Task: estimate the hybrid DFT (HSE06) result for ScCu2Au2Sn (Imm2, orthorhombic).
Answer: electronic density of states near the Fermi level (within about 0.4 eV) 0.421 states/eV per atom and highest Γ-point phonon frequency of the simulation cell 258.1 1/cm

Task: estimate the SevenNet-l3i5 (machine-learned potential) result for VAu3 (I4/mmm, tetragonal) (remark: not the ground state; doubtful: it relaxed to a cell whose proportions differ from the given one's by over 8%).
Answer: V/N 17.2 Å³/atom

Q: What does PBEsol+SOC give for Pt8B3C (P4/mmm, tetragonal)?
A: The electronic density of states near the Fermi level (within about 0.4 eV) is 0.344 states/eV per atom.

Q: What does DFT (r2SCAN) give for ZnInGe (P4/nmm)?
A: The lowest optical phonon frequency at Γ (imaginary shown as negative) is -55.94 1/cm.

Task: estimate the hybrid DFT (HSE06) result for Ba4O3 (P-43m, cubic).
Answer: unit-cell edge length a 6.050 Å, theoretical density 4.479 g/cc, mean nearest-neighbor separation 2.564 Å and average distance from Ba to its 3 nearest neighbors 2.564 Å

Q: What does G0W0+BSE give for ordered Ga0.2Al0.8N (I4/m, tetragonal)?
A: The real part of the complex refractive index at 589 nm with excitonic effects is 2.329.

Task: estimate the PET-OMat-S (machine-learned potential) result for La2CuGeAl6 (P4mm, tetragonal).
Answer: elastic modulus C44 29.94 GPa, Poisson's ratio (Voigt–Reuss–Hill average) 0.302, longitudinal wave velocity of the polycrystalline aggregate 5.026 km s⁻¹, speed of sound (shear waves, polycrystal) 2.675 km s⁻¹ and Debye temperature ΘD from the average sound velocity 326.1 K

Task: estimate the DFT-PBEsol result for Sr4Sb2O (I4mm, tetragonal) (remark: doubtful).
Answer: average electronic part of the relative permittivity 8.687 and static refractive index n(0) averaged over directions 2.947

Q: What does DFT (LDA) give for IrRh2 (I4/mmm, tetragonal)?
A: The V/N is 13.5 Å³/atom.

Q: What does r²SCAN+rVV10 give for HfTiNbPd (Cmm2, orthorhombic)?
A: The electronic density of states near the Fermi level (within about 0.4 eV) is 0.911 states/eV per atom.

Q: What does DFT (r2SCAN) give for LaScGa2 (P4/mmm, tetragonal)?
A: The lowest optical phonon frequency at Γ (imaginary shown as negative) is 82.89 1/cm.

Task: estimate the hybrid DFT (HSE06) result for Ca4Mg (I4/m, tetragonal).
Answer: lowest optical phonon frequency at Γ (imaginary shown as negative) 83.52 1/cm

Task: estimate the r²SCAN+SOC result for Cu2InSb2 (P-3m1) (on the lattice of Zn2InSb2).
Answer: electronic density of states near the Fermi level (within about 0.2 eV) 0.463 states/eV per atom

Q: What does PBE0 give for 3R-MoS2 (R3m)?
A: The calculated Eg is 2.09 eV.

Q: What does DFT-PBEsol give for Ga2Te3 (I41md) (+1.5% biaxial strain in the (001) plane, other dimensions held) (remark: without LO-TO splitting)?
A: The top zone-centre optical mode is 248 1/cm.

Q: What does hybrid DFT (HSE06) give for FeCuC5N6O (I4mm) (+2.4% biaxial strain in the (001) plane, other dimensions held)?
A: The calculated Eg is 4.02 eV.

Q: What does DFT-PBEsol give for CaCoRuGe2 (I-4m2, tetragonal) (remark: without LO-TO splitting)?
A: The top zone-centre optical mode is 310 1/cm.

Q: What does r²SCAN+D3(BJ) give for InSbS3 (Cmc2_1, orthorhombic) (under uniaxial strain of +2.4% in the [010] direction, other dimensions fixed)?
A: The mean nearest-neighbor separation is 2.584 Å, the shortest S–X distance (X in the first shell) is 2.547 Å and the longest S bond length in the first coordination shell is 3.028 Å.

Task: estimate the MS-PBEl result for Ge3C5 (P1) (remark: doubtful: it includes the strain energy of another functional's geometry).
Answer: E_form 0.77 eV atom⁻¹

Task: estimate the PET-MAD-S 1.6 (machine-learned potential) result for Pb6SnSe7 (R-3m, rhombohedral).
Answer: lowest optical phonon frequency at Γ (imaginary shown as negative) 19.47 1/cm

Task: estimate the GW (G0W0@PBE) result for HfSi3C4 (P-4m2, tetragonal) (same cell size and shape as TiSi3C4).
Answer: calculated Eg 0.99 eV

Q: What does DFT-PBEsol give for Ca3ZnO4 (Pm, monoclinic) (remark: doubtful)?
A: The hole eff. mass (directional harmonic avg.) is 1.586 m_e.

Task: estimate the DFT (r2SCAN) result for ordered Ba0.5Sr0.5Mg2InGa (Amm2, orthorhombic).
Answer: unit-cell edge length a 6.676 Å, b-axis lattice constant 6.654 Å, lattice parameter c 12.13 Å, theoretical density 4.260 g/cc and mean nearest-neighbor separation 2.924 Å

Task: estimate the hybrid DFT (HSE06) result for AlNiF6 (R-3).
Answer: net spin moment 0.38 μ_B/atom